crystal	space group	case	method	remark	result
α-quartz SiO₂	-	Y(Si), charge +1, spin 1, about C1 symmetry, nucleus: O with 1 Si at 1.67 Å and 1 Y at 2.38 Å, 2.84 Å from the atom with the most spin	r2SCAN on HSE06 geometries	a lower, rearranged state exists	oxygen-17 quadrupole coupling constant (QCC) -12.7 MHz; ∫(ρ↑ − ρ↓) dV over the atom's Voronoi cell 0.777 electrons
monoclinic HfO2	P21/c	Ru on Hf's site, charge +2, spin 1, about C1 symmetry, nucleus: O with 1 Ru at 1.91 Å and 2 Hf at 2.19 Å, 1.91 Å from the atom with the most spin	r2SCAN on HSE06 geometries	-	oxygen-17 quadrupole coupling constant (QCC) -6.14 MHz; ∫(ρ↑ − ρ↓) dV over the atom's Voronoi cell 0.218 electrons
α-Al2O3	R-3c	Cl on O's site next to interstitial H, charge +1, spin 1/2, about C1 symmetry, nucleus: O with 4 Al at 1.87 to 1.99 Å and 1 H at 2.00 Å, 2.0 Å from the atom with the most spin	r2SCAN on HSE06 geometries	this charge is never the stable one	oxygen-17 quadrupole coupling constant (QCC) 2.12 MHz; ∫(ρ↑ − ρ↓) dV over the atom's Voronoi cell 0.059 electrons
InGaZnO4	P2/m	N on O's site next to a vacancy of In, Ga and Zn ordered in rows, charge 0, spin 1, on the In site with 6 O at a mean 2.19 Å and the O site with 1 Ga and 3 In at a mean 2.15 Å, about C1 symmetry, nucleus: O with 2 Ga at 1.87 to 2.19 Å and 2 Zn at 1.95 to 1.97 Å, 3.06 Å from the atom with the most spin	r2SCAN on HSE06 geometries	the sign means little, as η is near 1	oxygen-17 quadrupole coupling constant (QCC) 2.53 MHz